Calculated properties

AuAsSe (P1) by r²SCAN => resistivity–mean free path product along the worst axis 176 ×10⁻¹⁶ Ω m²
orthorhombic Cs₄I₃Br (Cmmm, no. 65) by r2SCAN+rVV10 => enthalpy of formation -1.82 eV/atom
orthorhombic In₂CuCa (Cmcm, no. 63) by r²SCAN => ε1 at 633 nm -0.25, imaginary dielectric function ε2(633 nm) 21
orthorhombic Bi₄O₄I₃Cl (Amm2, no. 38) by r2SCAN+rVV10 => mean atoms-in-molecules (AIM) charge on Bi 1.82 e, mean atoms-in-molecules (AIM) charge on O -1.24 e, mean atoms-in-molecules (AIM) charge on I -0.53 e, mean atoms-in-molecules (AIM) charge on Cl -0.71 e